crystal	space group	case	theory	remark	result
diamond cubic Si	Fd-3m	C on Si's site next to interstitial C, charge 0, D2d symmetry, atom: the other of the defect's two C, with 1 C and 2 Si as neighbours	r²SCAN	the ground state's spin is unsure	on-site IFC along the stiffest principal axis (rest of the lattice fixed) 33.4 eV/Å²; on-site force constant along the intermediate principal axis (all other atoms fixed) 20.4 eV/Å²; minimum principal value of the onsite force-constant tensor Φ_ii (all other atoms clamped) 5.53 eV/Å²
intermediate species in the vapor-phase ligand exchange of Ni(CH2CHCH2)2 with Al(CH3)3 producing Ni(CH2CHCH2)(CH3) and Al(CH2CHCH2)(CH3)2	-	singlet, both breaking and forming bonds present	ωB97X-D3(BJ)	-	Ni-C internuclear distance for the bond broken in going from reactants to products 2.10 angstrom; bond order (Mayer) of the Ni–C bond broken on going from reactants to products 0.91; Al-C internuclear distance for the bond broken in going from reactants to products 2.20 angstrom; bond order (Mayer) of the Al–C bond broken on going from reactants to products 0.47; r(Ni–C) for the bond made in the reaction 2.02 angstrom; Ni-C MBO (bond formed on reaction) 0.69
H-transfer step from adsorbed CHCHCHCCHCHC to the Rh(211) surface, CHCHCHCCHCHC* → CCHCHCCHCHC* + H*	-	-	harmonic transition-state theory on rev-vdW-DF2	this method missed its lab check on barriers	log10 of the forward rate coefficient in s⁻¹ at 200 °C 12.7; log10 of the forward rate coefficient in s⁻¹ at 300 °C 12.8; log10 of the forward rate coefficient in s⁻¹ at 400 °C 12.9; log10 of the reverse rate constant in s⁻¹ at 300 °C, per site at unit coverages 7.2
Se-site N2 substitutional in a freestanding trigonal-prismatic (2H) MoSe2 monolayer	-	-	dielectric-dependent range-separated hybrid r2SCAN	the same atoms are lower as another defect; such values missed their lab check	charge-state transition level (+/0) referenced to the VBM 0.56 eV; charge-state transition level (+/0) under the CBM 1.88 eV; (+1/0) charge transition level relative to the vacuum level -5.43 eV; charge-state transition level (0/-) referenced to the VBM 2.10 eV; charge-state transition level (0/-) under the CBM 0.33 eV; (0/-1) charge transition level relative to the vacuum level -3.88 eV